DFT results

* c-BN, magnesium substitutional on boron paired with a magnesium substitutional on boron (MgB–MgB): PBE0 pairing energy (energy released on pairing) for Mg$_{B}^{×}$ + Mg$_{B}^{×}$ ⇌ (Mg$_{B}$–Mg$_{B}$)$^{×}$ 0.41 eV, pairing energy (energy released on pairing) for Mg$_{B}$′ + Mg$_{B}^{×}$ ⇌ (Mg$_{B}$–Mg$_{B}$)′ 0.47 eV, pairing energy (energy released on pairing) for Mg$_{B}$′ + Mg$_{B}$′ ⇌ (Mg$_{B}$–Mg$_{B}$)′′ -0.82 eV
* tetragonal Ba$_4$InP$_4$ (110) surface (P4$_2$/nmc, tetragonal), outermost layer 2 Ba, subsurface 2 P: r2SCAN+rVV10 surface energy σ 0.46 J/m2
* orthorhombic La$_2$MgO$_4$ (111) surface (Cmce, orthorhombic), outermost layer O, subsurface La, La, O and O, from the bulk band edges: HSE06 CBM depth below vacuum 0.30 eV
* chalcopyrite CuInS$_2$, vacancy on the copper sublattice (VCu), growth conditions most conducive to defect formation: r2SCAN with HSE06 band edges formation energy (charge 0, Fermi level at VBM) 0.79 eV, formation energy (charge -1, Fermi level at VBM) 0.85 eV
* monoclinic BaMo$_3$O$_{10}$ (P2$_1$/c, monoclinic), nitrogen substitutional on oxygen (NO), Wyckoff position 4e at (0.37, 0.12, 0.11): HSE06 charge-state transition level (+3/+2) referenced to the VBM 1.97 eV, charge-state transition level (+3/+2) under the CBM 1.80 eV
* WC-type NTa, migration of the Cu$_{Ta}$–V$_{Ta}$ pair: r²SCAN (remark: 1 of the search's elastic bands or relaxations gave no result, which could hide a lower path) migration barrier in the (0 0 1) plane 2.82 eV, max. E$_{TS}$ over solute jumps 1.03 eV, migration barrier ΔE$_m$ in all three dimensions (upper limit) 4.47 eV
* monoclinic NOTa (100) surface (C2/m, monoclinic), outermost layer N, subsurface Ta: r²SCAN outward relaxation of surface N atoms relative to the slab center -0.07 Å
* orthorhombic Ba$_4$O$_{10}$Sn$_3$ (001) surface (Cmce, orthorhombic), outermost layer a half layer of O, subsurface O, from the bulk band edges: r²SCAN ionisation energy 6.44 eV
* triclinic CsSe$_3$Sn (P-1, triclinic), phosphorus substitutional on selenium (PSe), crystallographic site 2i, (x, y, z) = (0.19, 0.62, 0.61): r2SCAN+rVV10 with HSE06 band edges N$_{unpaired}$ (q = +1) 0.00, N$_{unpaired}$ (q = 0) 1, N$_{unpaired}$ (q = -1) 0.00
* ordered GeSe0.25S0.75 (P-1), Nd replacing Ge, 2i site at (0.38, 0.25, 0.88): HSE06 (remark: further charges may be stable; 4f levels left out) charge-state transition level (+1/0) referenced to the VBM 1.63 eV, charge-state transition level (+1/0) under the CBM 0.01 eV
* rhombohedral CaNiSiSr (R3m, rhombohedral): r2SCAN+rVV10 single-layer strain on separation from the parent crystal 2.0 %, d$_{interlayer}$ (bulk) 7.87 Å, distance of closest approach between atoms of different layers 4.50 Å
* monoclinic HfO$_2$, carbon substitutional on oxygen paired with a strontium substitutional on hafnium (CO–SrHf): HSE06 (remark: the host may rearrange around C_O–Sr_Hf(+1)) charge-state transition level (+2/+1) referenced to the VBM 3.23 eV, charge-state transition level (+2/+1) under the CBM 2.45 eV, charge-state transition level (+1/−1) referenced to the VBM 3.31 eV, charge-state transition level (+1/−1) under the CBM 2.37 eV